α-cristobalite SiO$_2$(101) with a single-silanol density of 4.9 nm⁻², band of the bend of OH bonded to Hf and Si (one mode per cell) at the reacting site after the step O-H* + Hf(NEtMe)4 → O-Hf(NEtMe)3* + HNEtMe, supercell cross-section 1.6 nm² / r²SCAN+rVV10 (remark: the product may have lower forms) / share of the named motion in the band 79 %
amorphous InGaZnO$_4$ surface model (OH coverage = 6.9 nm⁻²), band of the antisymmetric Ga-O stretch of O bonded to three Ga and Zn (mixed with the Zn-O stretch of O bonded to three Ga and Zn; one mode per cell) at the reacting site before the step O-GaMe2* + H2O → O-GaMe(OH)* + CH4 (earlier: GaMe3 binds at O-H and loses Me as CH4), supercell cross-section 1.2 nm² / r²SCAN+rVV10 (remark: one small patch, and a learned potential made the glass; less sure, as it couples to atoms that were held) / share of the named motion in the band 42 %
amorphous Si$_3$N$_4$ with 4.3 NH$_2$/nm² and 4.3 NH/nm², band of the rock of CH3 bonded to Si (the 3rd highest in wavenumber of 4 such; one mode per cell) at the reacting site after the step N-H* + SiMe3(NMe2) → N-SiMe3* + HNMe2, supercell cross-section 1.2 nm² / r²SCAN+rVV10 (remark: one small patch, and a learned potential made the glass; the product may have lower forms) / share of the named motion in the band 73 %